Calculated properties

Crystal	Space group	Method	Result
trigonal Sr2In3Al	P3m1, No. 156	r2SCAN meta-GGA	bulk modulus B0 41 GPa
hexagonal NbNiCu	P-6m2, No. 187	r2SCAN meta-GGA	second-order elastic constant C11 316 GPa; second-order elastic constant C12 178 GPa; second-order elastic constant C13 114 GPa; second-order elastic constant C33 350 GPa; second-order elastic constant C44 50.6 GPa
orthorhombic ZnScInO4	Imma, No. 74	r2SCAN meta-GGA	energy above the ground-state hull 57 meV per atom; cohesion energy 5.20 eV atom⁻¹; density 5.58 g/cc
tetragonal La4UN5	I4, No. 79	r2SCAN meta-GGA	net magnetization 0.00 μB per atom
rhombohedral Sc4Ir2Cu	R-3m, No. 166	r2SCAN meta-GGA	Re εr at 633 nm wavelength 0.15; optical dielectric constant (imaginary part, 633 nm) 17
orthorhombic Hf2ZrPdCu2Al3	Amm2, No. 38	r2SCAN meta-GGA	avg. Im ε_inter for λ from 800 to 2500 nm 35
tetragonal Tb2Au2In	P4/mbm, No. 127	r2SCAN meta-GGA	average net Bader charge per Tb atom 1.63 e; average net Bader charge per Au atom -1.47 e; average net Bader charge per In atom -0.33 e
CaFeSi2	P21/m	r2SCAN meta-GGA	second-order elastic constant C46 1.8 GPa
Ca2As	Fm-3m	r²SCAN+rVV10	plasma frequency ωp 3.45 eV; RMS Fermi velocity 5.70 ×10⁵ m/s; ρ0λ product 23.6 ×10⁻¹⁶ Ω m²
tetragonal NbAu4Zn	P4/mmm, No. 123	r2SCAN meta-GGA	niobium 4d occupation number per atom 4.3; barycentre of the filled part of the Nb 4d band referenced to the Fermi energy -2.43 eV; gold 5d occupation number per atom 9.7; barycentre of the filled part of the Au 5d band referenced to the Fermi energy -4.85 eV; zinc 3d occupation number per atom 10; barycentre of the filled part of the Zn 3d band referenced to the Fermi energy -7.88 eV
ZrCuSiP	P4/nmm	r2SCAN meta-GGA	plasma frequency ωp 3.32 eV; RMS Fermi velocity 6.87 ×10⁵ m/s; ρ0λ product 31.8 ×10⁻¹⁶ Ω m²; minimum plasma frequency 2.21 eV; ωp,max 3.75 eV; best-axis ρλ 26.1 ×10⁻¹⁶ Ω m²
monoclinic yttrium sulfide (Y2S3)	C2/m, No. 12	r²SCAN+rVV10	second-order elastic constant C44 36.5 GPa; second-order elastic constant C55 37.2 GPa; second-order elastic constant C66 35.3 GPa; second-order elastic constant C15 -6.3 GPa; second-order elastic constant C25 7.5 GPa; second-order elastic constant C35 0.9 GPa